DFT results

With DFT-LDA, we obtain for the perovskite phase of LaScO₃ ((001) epilayer with -2% biaxial strain, sp. gr. P21/m) (remark: not checked against measurements) a strain energy relative to the unstrained cell of 48.9 meV per formula unit and an in-plane stress (σ_xx + σ_yy)/2 (tensile positive) of -6.5 GPa.
With r2SCAN+rVV10, we obtain for (Al + Ta)-doped rutile TiO₂ (8-f.u. cell, Ti sites substituted with 1 Al and 1 Ta) (lowest-energy configuration found, (110) film epitaxially strained to SnO₂, space group Cm) (remark: not checked against measurements; functionals give different space groups; for one orientation of the dopants) a strain energy relative to the unstrained cell of 309.0 meV per formula unit, an in-plane stress (σ_xx + σ_yy)/2 (tensile positive) of 19.5 GPa, an in-plane strain ε_a imposed through the basal lattice constant (tensile > 0) of 3.64 % and an in-plane film strain due to the mismatch in c (positive if tensile) of 8.25 %.
With GGA-PBEsol, we obtain for anatase TiO2 ((101) film at +2% biaxial strain, space group C2/m) (remark: not checked against measurements) a strain energy relative to the unstrained cell of 23.1 meV per formula unit and an in-plane stress (σ_xx + σ_yy)/2 (tensile positive) of 5.3 GPa.
Calculations on perovskite NaTaO3 ((001) film at 0% biaxial strain, space group Pnma) with DFT-LDA (remark: not checked against measurements) yield a strain energy relative to the unstrained cell of -0.2 meV per formula unit and an in-plane stress (σ_xx + σ_yy)/2 (tensile positive) of -0.1 GPa.
With GGA-PBEsol, we obtain for the layered Ruddlesden-Popper perovskite Sr₃Zr₂O₇ ((001) film at +2% biaxial strain, space group Cmc21) (remark: not checked against measurements) a strain energy relative to the unstrained cell of 93.3 meV per formula unit and an in-plane stress (σ_xx + σ_yy)/2 (tensile positive) of 4.2 GPa.
Calculations on rutile TiO2 with 2 Al for Ti and 1 O vacancy in 8 formula units (lowest arrangement found, (110) film at -1% biaxial strain, space group Cm) with DFT-LDA (remark: not checked against measurements) yield a strain energy relative to the unstrained cell of 9.9 meV per formula unit and an in-plane stress (σ_xx + σ_yy)/2 (tensile positive) of -5.5 GPa.
With DFT-LDA, we obtain for perovskite BaTiO3 ((110) film clamped to the lattice of SrRuO3, space group Amm2) (remark: not checked against measurements) a strain energy relative to the unstrained cell of 59.9 meV per formula unit, an in-plane stress (σ_xx + σ_yy)/2 (tensile positive) of -8.2 GPa and a biaxial misfit strain (+ tensile, − compressive) of -2.12 %.
Calculations on rock-salt-structured MgO with Mg-site Be substitution (4 in 16 f.u.) (single SQS, (001) film under +1% biaxial strain, space group P1) with r2SCAN+rVV10 (remark: not checked against measurements) yield a strain energy relative to the unstrained cell of 2.9 meV per formula unit and an in-plane stress (σ_xx + σ_yy)/2 (tensile positive) of 2.6 GPa.
Calculations on the layered Ruddlesden-Popper perovskite Sr₅Ti₄O₁₃ ((001) film at +0.5% biaxial strain, space group Ccc2) with r2SCAN+rVV10 (remark: not checked against measurements; its symmetry isn't settled) yield a strain energy relative to the unstrained cell of 13.8 meV per formula unit and an in-plane stress (σ_xx + σ_yy)/2 (tensile positive) of 1.5 GPa.
With DFT-LDA, we obtain for the perovskite phase of CaZrO₃ (+3% biaxially strained (001) film, Cc structure) (remark: not checked against measurements) a strain energy relative to the unstrained cell of 122.3 meV per formula unit and an in-plane stress (σ_xx + σ_yy)/2 (tensile positive) of 5.9 GPa.
With r2SCAN+rVV10, we obtain for rutile TiO2 with 1 Al for Ti and 1 interstitial H in 8 formula units (lowest arrangement found, (001) film at -2% biaxial strain, space group P1) (remark: not checked against measurements) a strain energy relative to the unstrained cell of 28.0 meV per formula unit and an in-plane stress (σ_xx + σ_yy)/2 (tensile positive) of -7.6 GPa.
With GGA-PBEsol, we obtain for the perovskite phase of CaHfO₃ ((001) epilayer with -3% biaxial strain, sp. gr. P21/m) (remark: not checked against measurements) a strain energy relative to the unstrained cell of 124.4 meV per formula unit and an in-plane stress (σ_xx + σ_yy)/2 (tensile positive) of -10.9 GPa.
Calculations on r-TiO₂ (rutile phase) ((110) film strained 25% of the way to the lattice of RhO2, space group Cmmm) with DFT-LDA (remark: not checked against measurements) yield a strain energy relative to the unstrained cell of 5.8 meV per formula unit, an in-plane stress (σ_xx + σ_yy)/2 (tensile positive) of 1.5 GPa, an in-plane strain ε_a imposed through the basal lattice constant (tensile > 0) of -0.68 % and an in-plane film strain due to the mismatch in c (positive if tensile) of 1.21 %.
Calculations on rocksalt MgO ((001) thin film commensurately strained to VN, film space group I4/mmm) with r2SCAN+rVV10 (remark: not checked against measurements) yield a strain energy relative to the unstrained cell of 22.4 meV per formula unit, an in-plane stress (σ_xx + σ_yy)/2 (tensile positive) of -9.3 GPa and a biaxial misfit strain (+ tensile, − compressive) of -2.19 %.
With DFT-LDA, we obtain for perovskite-type SrTiO₃ in which hafnium replaces 1 of the titanium atoms in 4 formula units ((111)-oriented film under -2% biaxial strain, space group P1) (remark: not checked against measurements; for one orientation of the dopants) a strain energy relative to the unstrained cell of 49.8 meV per formula unit and an in-plane stress (σ_xx + σ_yy)/2 (tensile positive) of -7.0 GPa.
With DFT-LDA, we obtain for perovskite SrTiO3 with 4 Ba for Sr in 8 formula units (one quasi-random cell, (110) film at +2% biaxial strain, space group Cc) (remark: not checked against measurements; for one orientation of the dopants) a strain energy relative to the unstrained cell of 44.3 meV per formula unit and an in-plane stress (σ_xx + σ_yy)/2 (tensile positive) of 5.7 GPa.
Calculations on rock-salt-structured MgO with Mg-site Be substitution (1 in 16 f.u.) (coherent (111) epilayer on VN substrate, SG Cm) with GGA-PBEsol (remark: not checked against measurements) yield a strain energy relative to the unstrained cell of 34.5 meV per formula unit, an in-plane stress (σ_xx + σ_yy)/2 (tensile positive) of -11.6 GPa and a biaxial misfit strain (+ tensile, − compressive) of -2.92 %.
Calculations on (Al + Ta)-doped rutile TiO₂ (8-f.u. cell, Ti sites substituted with 1 Al and 1 Ta) (lowest-energy configuration found, (110) film epitaxially strained to IrO₂, space group Cm) with DFT-LDA (remark: not checked against measurements; for one orientation of the dopants) yield a strain energy relative to the unstrained cell of 155.5 meV per formula unit, an in-plane stress (σ_xx + σ_yy)/2 (tensile positive) of 9.9 GPa, an in-plane strain ε_a imposed through the basal lattice constant (tensile > 0) of -2.44 % and an in-plane film strain due to the mismatch in c (positive if tensile) of 7.20 %.
With DFT-LDA, we obtain for the perovskite phase of LaLuO₃ ((001) epilayer with -1% biaxial strain, sp. gr. P21/m) (remark: not checked against measurements) a strain energy relative to the unstrained cell of 12.5 meV per formula unit and an in-plane stress (σ_xx + σ_yy)/2 (tensile positive) of -2.9 GPa.
With GGA-PBEsol, we obtain for r-TiO₂ (rutile phase) ((001) thin film commensurately strained to IrO₂, film space group P42/mnm) (remark: not checked against measurements) a strain energy relative to the unstrained cell of 50.6 meV per formula unit, an in-plane stress (σ_xx + σ_yy)/2 (tensile positive) of -10.4 GPa and a biaxial misfit strain (+ tensile, − compressive) of -2.63 %.
With r2SCAN+rVV10, we obtain for perovskite SrTiO3 with 4 Ba for Sr in 8 formula units (one quasi-random cell, (001) film clamped to the lattice of LaNiO3, space group P42mc) (remark: not checked against measurements; functionals give different forms of the perovskite cell; for one orientation of the dopants) a strain energy relative to the unstrained cell of 125.4 meV per formula unit, an in-plane stress (σ_xx + σ_yy)/2 (tensile positive) of -8.8 GPa and a biaxial misfit strain (+ tensile, − compressive) of -3.66 %.